Simulation summary

Calculations on the reaction O-H* + ZnMe2 → O-ZnMe* + CH4 (first ligand exchange) on monoclinic HfO2(-111) bearing 2.3 terminal OH and 2.3 bridging OH per nm² (hydroxylated) (computational cell spanning 1.31 nm^2) with r2SCAN+rVV10 (remark: the reference surface relaxed to a lower form; charges from the smooth valence density) yield a Bader partial charge q of the O reaction center in the transition state of -1.27 e, a Bader partial charge q of the H reaction center in the transition state of 0.43 e, a Bader partial charge q of the Zn reaction center in the transition state of 1.05 e and a Bader partial charge q of the C reaction center in the transition state of -0.41 e.
Calculations on the reaction O-H* + O-Zr(NMe2)3* → (O)2Zr(NMe2)2* + HNMe2 (later ligand exchange; following O-H* + Zr(NMe2)4 → O-Zr(NMe2)3* + HNMe2; the grafted Zr is bonded to one O and one OH of the surface) on α-cristobalite SiO2(101) with 4.9 single silanols per nm² (1.63 nm² cell) with r2SCAN+rVV10 (remark: the starting surface has a lower form; charges from the smooth valence density) yield a Bader partial charge q of the O reaction center in the transition state of -1.51 e, a Bader partial charge q of the H reaction center in the transition state of 0.59 e, a Bader partial charge q of the Zr reaction center in the transition state of 2.45 e and a Bader partial charge q of the N reaction center in the transition state of -1.27 e.